When a film of aluminum(111) on 4H-type silicon carbide (10−10) is calculated with r2SCAN+rVV10, the spacing is 1.76 Å. We ran r2SCAN+rVV10 on a film of rhodium(111) on lanthanum phosphate (010) and found that its spacing is 2.10 Å. When a film of niobium(110) on baddeleyite-type zirconia(−111) is calculated with r2SCAN+rVV10, the spacing is 1.48 Å. We ran r2SCAN+rVV10 on Al(111) on YF3(001) (β-YF3 structure) and found that its spacing is 2.19 Å. When TiAl(101) on BiOCl(001) (matlockite structure) is calculated with r2SCAN+rVV10, the spacing is 2.26 Å. When a film of iridium(111) on polar orthorhombic hafnia-type hafnium oxide (210) is calculated with r2SCAN+rVV10, the spacing is 2.01 Å. When a film of nickel(111) on yttrium orthosilicate (−111) is calculated with r2SCAN+rVV10, the spacing is 1.75 Å. When Cu(001) on Si2N2O(110) (sinoite structure) is calculated with r2SCAN+rVV10, the spacing is 1.78 Å.